Relaxed structures from a DFT study of RuSi (Pm-3m); in tension along [221]

They can include metastable forms, forms that only their symmetry keeps from distorting, and reference structures, such as a clean host or a free molecule. Many lattices were held, and may come from another functional.

The crystal (RuSi), relaxed in r2SCAN with its tensile strain held at 1% and its other strains free:
{"group": "C2/m", "cell": {"a": 4.153, "b": 4.099, "c": 2.913, "beta": 90.52}, "sites": [["Ru", "2a", 0, 0, 0], ["Si", "2d", 0, 0.5, 0.5]]}

The crystal (RuSi), relaxed in r2SCAN with its tensile strain held at 2.5% and its other strains free:
{"group": "C2/m", "cell": {"a": 4.203, "b": 4.073, "c": 2.912, "beta": 91.28}, "sites": [["Ru", "2a", 0, 0, 0], ["Si", "2d", 0, 0.5, 0.5]]}

The crystal (RuSi), relaxed in r2SCAN with its tensile strain held at 5% and its other strains free:
{"group": "C2/m", "cell": {"a": 4.284, "b": 4.037, "c": 2.914, "beta": 92.64}, "sites": [["Ru", "2a", 0, 0, 0], ["Si", "2d", 0, 0.5, 0.5]]}

The crystal (RuSi), relaxed in r2SCAN with its tensile strain held at 7.5% and its other strains free:
{"group": "C2/m", "cell": {"a": 4.362, "b": 4.009, "c": 2.919, "beta": 94.11}, "sites": [["Ru", "2a", 0, 0, 0], ["Si", "2d", 0, 0.5, 0.5]]}

The crystal (RuSi), relaxed in r2SCAN with its tensile strain held at 10% and its other strains free:
{"group": "C2/m", "cell": {"a": 4.437, "b": 3.983, "c": 2.927, "beta": 95.63}, "sites": [["Ru", "2a", 0, 0, 0], ["Si", "2d", 0, 0.5, 0.5]]}

The crystal (RuSi), relaxed in r2SCAN with its tensile strain held at 12.5% and its other strains free:
{"group": "C2/m", "cell": {"a": 4.512, "b": 3.96, "c": 2.936, "beta": 97.16}, "sites": [["Ru", "2a", 0, 0, 0], ["Si", "2d", 0, 0.5, 0.5]]}

The crystal (RuSi), relaxed in r2SCAN with its tensile strain held at 15% and its other strains free:
{"group": "C2/m", "cell": {"a": 4.585, "b": 3.941, "c": 2.946, "beta": 98.76}, "sites": [["Ru", "2a", 0, 0, 0], ["Si", "2d", 0, 0.5, 0.5]]}

The crystal (RuSi), relaxed in r2SCAN with its tensile strain held at 17.5% and its other strains free:
{"group": "C2/m", "cell": {"a": 4.658, "b": 3.92, "c": 2.96, "beta": 100.36}, "sites": [["Ru", "2a", 0, 0, 0], ["Si", "2d", 0, 0.5, 0.5]]}

The crystal (RuSi), relaxed in r2SCAN with its tensile strain held at 20% and its other strains free:
{"group": "C2/m", "cell": {"a": 4.73, "b": 3.898, "c": 2.976, "beta": 101.93}, "sites": [["Ru", "2a", 0, 0, 0], ["Si", "2d", 0, 0.5, 0.5]]}

The crystal (RuSi), relaxed in r2SCAN with its tensile strain held at 25% and its other strains free:
{"group": "C2/m", "cell": {"a": 4.876, "b": 3.858, "c": 3.013, "beta": 104.94}, "sites": [["Ru", "2a", 0, 0, 0], ["Si", "2d", 0, 0.5, 0.5]]}

The crystal (RuSi), relaxed in r2SCAN with its tensile strain held at 27.5% and its other strains free:
{"group": "C2/m", "cell": {"a": 4.949, "b": 3.841, "c": 3.032, "beta": 106.46}, "sites": [["Ru", "2a", 0, 0, 0], ["Si", "2d", 0, 0.5, 0.5]]}

The crystal (RuSi), relaxed in r2SCAN with its tensile strain held at 30% and its other strains free:
{"group": "C2/m", "cell": {"a": 5.024, "b": 3.818, "c": 3.052, "beta": 107.86}, "sites": [["Ru", "2a", 0, 0, 0], ["Si", "2d", 0, 0.5, 0.5]]}

The crystal (RuSi), relaxed in r2SCAN with its tensile strain held at 22.5% and its other strains free:
{"group": "C2/m", "cell": {"a": 4.803, "b": 3.879, "c": 2.993, "beta": 103.44}, "sites": [["Ru", "2a", 0, 0, 0], ["Si", "2d", 0, 0.5, 0.5]]}

The crystal (RuSi), relaxed in PBEsol with its tensile strain held at 1% and its other strains free:
{"group": "C2/m", "cell": {"a": 4.15, "b": 4.097, "c": 2.91, "beta": 90.51}, "sites": [["Ru", "2a", 0, 0, 0], ["Si", "2d", 0, 0.5, 0.5]]}

The crystal (RuSi), relaxed in PBEsol with its tensile strain held at 2.5% and its other strains free:
{"group": "C2/m", "cell": {"a": 4.2, "b": 4.071, "c": 2.91, "beta": 91.29}, "sites": [["Ru", "2a", 0, 0, 0], ["Si", "2d", 0, 0.5, 0.5]]}

The crystal (RuSi), relaxed in PBEsol with its tensile strain held at 5% and its other strains free:
{"group": "C2/m", "cell": {"a": 4.28, "b": 4.035, "c": 2.912, "beta": 92.69}, "sites": [["Ru", "2a", 0, 0, 0], ["Si", "2d", 0, 0.5, 0.5]]}

The crystal (RuSi), relaxed in PBEsol with its tensile strain held at 7.5% and its other strains free:
{"group": "C2/m", "cell": {"a": 4.357, "b": 4.006, "c": 2.917, "beta": 94.18}, "sites": [["Ru", "2a", 0, 0, 0], ["Si", "2d", 0, 0.5, 0.5]]}

The crystal (RuSi), relaxed in PBEsol with its tensile strain held at 10% and its other strains free:
{"group": "C2/m", "cell": {"a": 4.432, "b": 3.98, "c": 2.924, "beta": 95.71}, "sites": [["Ru", "2a", 0, 0, 0], ["Si", "2d", 0, 0.5, 0.5]]}

The crystal (RuSi), relaxed in PBEsol with its tensile strain held at 12.5% and its other strains free:
{"group": "C2/m", "cell": {"a": 4.506, "b": 3.958, "c": 2.933, "beta": 97.3}, "sites": [["Ru", "2a", 0, 0, 0], ["Si", "2d", 0, 0.5, 0.5]]}

The crystal (RuSi), relaxed in PBEsol with its tensile strain held at 15% and its other strains free:
{"group": "C2/m", "cell": {"a": 4.578, "b": 3.938, "c": 2.944, "beta": 98.93}, "sites": [["Ru", "2a", 0, 0, 0], ["Si", "2d", 0, 0.5, 0.5]]}

The crystal (RuSi), relaxed in PBEsol with its tensile strain held at 17.5% and its other strains free:
{"group": "C2/m", "cell": {"a": 4.651, "b": 3.916, "c": 2.957, "beta": 100.49}, "sites": [["Ru", "2a", 0, 0, 0], ["Si", "2d", 0, 0.5, 0.5]]}

The crystal (RuSi), relaxed in PBEsol with its tensile strain held at 20% and its other strains free:
{"group": "C2/m", "cell": {"a": 4.724, "b": 3.895, "c": 2.972, "beta": 102.06}, "sites": [["Ru", "2a", 0, 0, 0], ["Si", "2d", 0, 0.5, 0.5]]}

The crystal (RuSi), relaxed in PBEsol with its tensile strain held at 22.5% and its other strains free:
{"group": "C2/m", "cell": {"a": 4.796, "b": 3.873, "c": 2.989, "beta": 103.6}, "sites": [["Ru", "2a", 0, 0, 0], ["Si", "2d", 0, 0.5, 0.5]]}

The crystal (RuSi), relaxed in PBEsol with its tensile strain held at 27.5% and its other strains free:
{"group": "C2/m", "cell": {"a": 4.943, "b": 3.833, "c": 3.027, "beta": 106.59}, "sites": [["Ru", "2a", 0, 0, 0], ["Si", "2d", 0, 0.5, 0.5]]}

The crystal (RuSi), relaxed in PBEsol with its tensile strain held at 30% and its other strains free:
{"group": "C2/m", "cell": {"a": 5.016, "b": 3.815, "c": 3.046, "beta": 108.1}, "sites": [["Ru", "2c", 0, 0, 0.5], ["Si", "2b", 0, 0.5, 0]]}

The crystal (RuSi), relaxed in PBEsol with its tensile strain held at 32.5% and its other strains free:
{"group": "C2/m", "cell": {"a": 5.091, "b": 3.796, "c": 3.064, "beta": 109.51}, "sites": [["Ru", "2c", 0, 0, 0.5], ["Si", "2b", 0, 0.5, 0]]}

The crystal (RuSi), relaxed in PBEsol with its tensile strain held at 25% and its other strains free:
{"group": "C2/m", "cell": {"a": 4.869, "b": 3.853, "c": 3.007, "beta": 105.12}, "sites": [["Ru", "2a", 0, 0, 0], ["Si", "2d", 0, 0.5, 0.5]]}

The crystal (RuSi), relaxed in RPBE with its tensile strain held at 1% and its other strains free:
{"group": "C2/m", "cell": {"a": 4.203, "b": 4.149, "c": 2.948, "beta": 90.52}, "sites": [["Ru", "2a", 0, 0, 0], ["Si", "2d", 0, 0.5, 0.5]]}

The crystal (RuSi), relaxed in RPBE with its tensile strain held at 2.5% and its other strains free:
{"group": "C2/m", "cell": {"a": 4.254, "b": 4.121, "c": 2.948, "beta": 91.29}, "sites": [["Ru", "2a", 0, 0, 0], ["Si", "2d", 0, 0.5, 0.5]]}

The crystal (RuSi), relaxed in RPBE with its tensile strain held at 5% and its other strains free:
{"group": "C2/m", "cell": {"a": 4.335, "b": 4.083, "c": 2.95, "beta": 92.68}, "sites": [["Ru", "2a", 0, 0, 0], ["Si", "2d", 0, 0.5, 0.5]]}

The crystal (RuSi), relaxed in RPBE with its tensile strain held at 7.5% and its other strains free:
{"group": "C2/m", "cell": {"a": 4.412, "b": 4.054, "c": 2.955, "beta": 94.18}, "sites": [["Ru", "2a", 0, 0, 0], ["Si", "2d", 0, 0.5, 0.5]]}

The crystal (RuSi), relaxed in RPBE with its tensile strain held at 10% and its other strains free:
{"group": "C2/m", "cell": {"a": 4.488, "b": 4.027, "c": 2.963, "beta": 95.74}, "sites": [["Ru", "2a", 0, 0, 0], ["Si", "2d", 0, 0.5, 0.5]]}

The crystal (RuSi), relaxed in RPBE with its tensile strain held at 12.5% and its other strains free:
{"group": "C2/m", "cell": {"a": 4.562, "b": 4.004, "c": 2.973, "beta": 97.34}, "sites": [["Ru", "2a", 0, 0, 0], ["Si", "2d", 0, 0.5, 0.5]]}

The crystal (RuSi), relaxed in RPBE with its tensile strain held at 15% and its other strains free:
{"group": "C2/m", "cell": {"a": 4.635, "b": 3.984, "c": 2.985, "beta": 98.98}, "sites": [["Ru", "2a", 0, 0, 0], ["Si", "2d", 0, 0.5, 0.5]]}

The crystal (RuSi), relaxed in RPBE with its tensile strain held at 17.5% and its other strains free:
{"group": "C2/m", "cell": {"a": 4.709, "b": 3.962, "c": 2.998, "beta": 100.55}, "sites": [["Ru", "2a", 0, 0, 0], ["Si", "2d", 0, 0.5, 0.5]]}

The crystal (RuSi), relaxed in RPBE with its tensile strain held at 20% and its other strains free:
{"group": "C2/m", "cell": {"a": 4.783, "b": 3.941, "c": 3.014, "beta": 102.1}, "sites": [["Ru", "2a", 0, 0, 0], ["Si", "2d", 0, 0.5, 0.5]]}

The crystal (RuSi), relaxed in RPBE with its tensile strain held at 22.5% and its other strains free:
{"group": "C2/m", "cell": {"a": 4.856, "b": 3.92, "c": 3.031, "beta": 103.64}, "sites": [["Ru", "2a", 0, 0, 0], ["Si", "2d", 0, 0.5, 0.5]]}

The crystal (RuSi), relaxed in RPBE with its tensile strain held at 27.5% and its other strains free:
{"group": "C2/m", "cell": {"a": 5.005, "b": 3.881, "c": 3.069, "beta": 106.62}, "sites": [["Ru", "2a", 0, 0, 0], ["Si", "2d", 0, 0.5, 0.5]]}

The crystal (RuSi), relaxed in RPBE with its tensile strain held at 30% and its other strains free:
{"group": "C2/m", "cell": {"a": 5.082, "b": 3.86, "c": 3.088, "beta": 107.98}, "sites": [["Ru", "2a", 0, 0, 0], ["Si", "2d", 0, 0.5, 0.5]]}

The crystal (RuSi), relaxed in RPBE with its tensile strain held at 32.5% and its other strains free:
{"group": "C2/m", "cell": {"a": 5.159, "b": 3.841, "c": 3.107, "beta": 109.36}, "sites": [["Ru", "2a", 0, 0, 0], ["Si", "2d", 0, 0.5, 0.5]]}

The crystal (RuSi), relaxed in RPBE with its tensile strain held at 35% and its other strains free:
{"group": "C2/m", "cell": {"a": 5.234, "b": 3.825, "c": 3.127, "beta": 110.8}, "sites": [["Ru", "2a", 0, 0, 0], ["Si", "2d", 0, 0.5, 0.5]]}

The crystal (RuSi), relaxed in RPBE with its tensile strain held at 25% and its other strains free:
{"group": "C2/m", "cell": {"a": 4.931, "b": 3.9, "c": 3.05, "beta": 105.13}, "sites": [["Ru", "2a", 0, 0, 0], ["Si", "2d", 0, 0.5, 0.5]]}

The crystal (RuSi), relaxed in RPBE with its tensile strain held at 37.5% and its other strains free:
{"group": "C2/m", "cell": {"a": 5.313, "b": 3.807, "c": 3.145, "beta": 112.09}, "sites": [["Ru", "2a", 0, 0, 0], ["Si", "2d", 0, 0.5, 0.5]]}
